Computed values

| crystal | space group | system | functional | remark | result |
|---|---|---|---|---|---|
| Sb4Se2S | R-3m | - | Meep, on r2SCAN+D4 | - | wire-grid polarizer extinction ratio at 193 nm 8.1 dB; TM transmittance of the wire-grid polarizer at 193 nm 23 % |
| Ga2Ba4O7 | P21/c | - | Meep, on r2SCAN with the gap of HSE06 | - | wire-grid polarizer extinction ratio at 193 nm 13.5 dB; TM transmittance of the wire-grid polarizer at 193 nm 42 % |
| Ga2SrB2O7 | Cmcm | gap: G0W0, wavelength: 193, period: 100, width: 30, height: 150 | Meep, on r2SCAN with the gap of G₀W₀@r2SCAN | - | wire-grid polarizer extinction ratio at 193 nm 0.0 dB; TM transmittance of the wire-grid polarizer at 193 nm 96 % |
| In3Ni9H2 | P-3m1 | - | Meep, on r2SCAN | - | wire-grid polarizer extinction ratio at 193 nm 25.5 dB; TM transmittance of the wire-grid polarizer at 193 nm 28 % |
| tetragonal MoNiSr2O6 | - | - | Meep, on r2SCAN+U with the gap of HSE06 | - | wire-grid polarizer extinction ratio at 193 nm 5.1 dB; TM transmittance of the wire-grid polarizer at 193 nm 26 % |
| Mg2VO3 | C2/m | - | Meep, on r2SCAN+U with the gap of HSE06 | - | wire-grid polarizer extinction ratio at 193 nm 1.1 dB; TM transmittance of the wire-grid polarizer at 193 nm 90 % |
| Cu3NiO9P2 | P21/c | - | Meep, on r2SCAN+U with the gap of HSE06 | - | wire-grid polarizer extinction ratio at 193 nm 5.8 dB; TM transmittance of the wire-grid polarizer at 193 nm 64 % |
| MgIn2Bi | P4/mmm | - | Meep, on r2SCAN+rVV10 | - | wire-grid polarizer extinction ratio at 193 nm 1.3 dB; TM transmittance of the wire-grid polarizer at 193 nm 31 % |
| AlCr2B2 MAB phase | - | - | Meep, on r2SCAN | - | wire-grid polarizer extinction ratio at 193 nm 27.6 dB; TM transmittance of the wire-grid polarizer at 193 nm 29 % |
| Al2Ru3Sc | Cmmm | - | Meep, on r2SCAN | - | wire-grid polarizer extinction ratio at 193 nm 20.9 dB; TM transmittance of the wire-grid polarizer at 193 nm 30 % |
| Ti3CN2 | P-3m1 | - | Meep, on r2SCAN | - | wire-grid polarizer extinction ratio at 193 nm 26.5 dB; TM transmittance of the wire-grid polarizer at 193 nm 29 % |
| Ti3CBi | Pm-3m | - | Meep, on r2SCAN+rVV10 | - | wire-grid polarizer extinction ratio at 193 nm 16.8 dB; TM transmittance of the wire-grid polarizer at 193 nm 31 % |
| BiPbZnSb | R3m | - | Meep, on r2SCAN+rVV10 | - | wire-grid polarizer extinction ratio at 193 nm 8.2 dB; TM transmittance of the wire-grid polarizer at 193 nm 26 % |
| V5ZnGa4 | P4/mmm | - | Meep, on r2SCAN | - | wire-grid polarizer extinction ratio at 193 nm 22.8 dB; TM transmittance of the wire-grid polarizer at 193 nm 37 % |
| Sn6Mn6Tm | P6/mmm | - | Meep, on r2SCAN | - | wire-grid polarizer extinction ratio at 193 nm 17.3 dB; TM transmittance of the wire-grid polarizer at 193 nm 32 % |
| Pb3GeO5 | P21 | - | Meep, on r2SCAN+rVV10 with the gap of HSE06 | - | wire-grid polarizer extinction ratio at 193 nm 36.0 dB; TM transmittance of the wire-grid polarizer at 193 nm 27 % |
| TaGaSrO5 | C2/c | - | Meep, on r2SCAN with the gap of HSE06 | - | wire-grid polarizer extinction ratio at 193 nm 29.9 dB |
| Ga3PSe3 | Pmn21 | gap: HSE06, wavelength: 193, period: 100, width: 30, height: 150 | an index that was given by hand | with an index that was given by hand | wire-grid polarizer extinction ratio at 193 nm 20.2 dB; TM transmittance of the wire-grid polarizer at 193 nm 33 %; refractive index n of the film at 193 nm 1.62; thin-film extinction coefficient (k) at λ = 193 nm 2.47 |
| PbCd3Ho | Imma | - | Meep, on r2SCAN | - | wire-grid polarizer extinction ratio at 193 nm 5.0 dB; TM transmittance of the wire-grid polarizer at 193 nm 25 % |
| In2BiSb | I-42d | - | Meep, on r2SCAN+rVV10 | - | wire-grid polarizer extinction ratio at 193 nm 7.8 dB; TM transmittance of the wire-grid polarizer at 193 nm 26 % |
| InSrAs | P4/nmm | - | Meep, on r2SCAN+rVV10 | - | wire-grid polarizer extinction ratio at 193 nm 13.0 dB; TM transmittance of the wire-grid polarizer at 193 nm 26 % |
| BiCdAs | P1 | - | Meep, on r2SCAN | - | wire-grid polarizer extinction ratio at 193 nm 8.9 dB; TM transmittance of the wire-grid polarizer at 193 nm 26 % |
| Mn5SiC | Cmcm | - | Meep, on r2SCAN | - | wire-grid polarizer extinction ratio at 193 nm 21.1 dB; TM transmittance of the wire-grid polarizer at 193 nm 29 % |
| GaInZnTe4 | I-4 | - | Meep, on r2SCAN with the gap of HSE06 | - | wire-grid polarizer extinction ratio at 193 nm 20.6 dB; TM transmittance of the wire-grid polarizer at 193 nm 31 % |
| monoclinic MoGd2O6 | - | - | Meep, on r2SCAN+U with the gap of HSE06 | - | wire-grid polarizer extinction ratio at 193 nm 24.7 dB; TM transmittance of the wire-grid polarizer at 193 nm 32 % |
| ordered BaGe2.5Si1.5O9 | P-6 | - | Meep, on r2SCAN with the gap of HSE06 | - | wire-grid polarizer extinction ratio at 193 nm 1.7 dB; TM transmittance of the wire-grid polarizer at 193 nm 86 % |
| MgSnO3 | Pnma | - | Meep, on r2SCAN with the gap of HSE06 | - | wire-grid polarizer extinction ratio at 193 nm 8.9 dB; TM transmittance of the wire-grid polarizer at 193 nm 59 % |
| Cd10Au4As | R-3m | - | Meep, on r2SCAN | - | wire-grid polarizer extinction ratio at 193 nm 2.6 dB; TM transmittance of the wire-grid polarizer at 193 nm 16 % |
| Pb5V3O12 | P63/m | gap: own, wavelength: 193, period: 100, width: 30, height: 150 | Meep, on r2SCAN | - | wire-grid polarizer extinction ratio at 193 nm 34.3 dB; TM transmittance of the wire-grid polarizer at 193 nm 23 % |
| Heusler Co2MnGa | Fm-3m | - | Meep, on r2SCAN | - | wire-grid polarizer extinction ratio at 193 nm 21.2 dB; TM transmittance of the wire-grid polarizer at 193 nm 28 % |
| CaBa2C6O6N6 | R-3 | - | Meep, on r2SCAN with the gap of HSE06 | - | wire-grid polarizer extinction ratio at 193 nm 35.4 dB; TM transmittance of the wire-grid polarizer at 193 nm 20 % |
| BiSrO3 | P21/c | - | Meep, on r2SCAN with the gap of HSE06 | - | wire-grid polarizer extinction ratio at 193 nm 26.8 dB; TM transmittance of the wire-grid polarizer at 193 nm 31 % |